Simulation summary

fluorinated β-Ga₂O₃(010), θ(F) = 11.6 nm⁻², ligand transfer F* + TiBr4 → Br* + TiFBr3, which hands Br to a top Ga atom (originally bonded to 3 F and 2 O), 1.37 nm² cell; transition-state theory on rev-vdW-DF2//r2SCAN+rVV10 (remark: r2SCAN+rVV10 missed its lab check on barriers; a higher saddle may lie on the way; the surface is metastable, as it has a lower form); log10 of the rate constant (s⁻¹) from the adsorbed state at 150 °C: 6.4; log10 of the rate constant (s⁻¹) from the adsorbed state at 250 °C: 7.5; log10 of the rate constant (s⁻¹) from the adsorbed state at 350 °C: 8.3
anatase titania, Zn substituting for Ti, net spin 1 μB at charge +1 and 0 μB at charge 0; DD-r2SCAN (remark: the same atoms are lower as another defect; the host also self-traps holes; from an extrapolated curve; such barriers missed their lab check, and real ones can be far lower); ΔE_b for hole capture, q = 0 (classical, from potential energy curves along the configuration coordinate): 0.01 eV; Marcus barrier for hole capture in charge state 0: 0.02 eV
amorphous In-Ga-Zn oxide (In:Ga:Zn = 1:2:1), O atom (neighbours Ga at 1.79 Å (which has 4 O), In at 2.03 Å (4 O), Zn at 2.12 Å (4 O); 2.84 Å from the defect) at interstitial H (charge -1; as H on metal; nearest metals Ga at 1.7 Å, In at 2.1 Å, Zn at 3.5 Å, Ga at 3.6 Å and Ga at 3.8 Å); LAK on r2SCAN geometries (remark: such values missed their lab check; a learned potential made the glass; usually not the lowest form at this charge; includes a lasting rearrangement of the glass); ¹⁷O quadrupole coupling C_Q (eQV_zz/h): 4.27 MHz; electric-field-gradient (EFG) asymmetry η: 0.88
the gas-phase ligand exchange TaH2(CH3O)3 + BH3 → TaH3(CH3O)2 + BH2OCH3; r2SCAN-D4//ωB97X-D3(BJ) (remark: not checked against measurements); heat of reaction ΔH at 298 K: -1.4 kJ/mol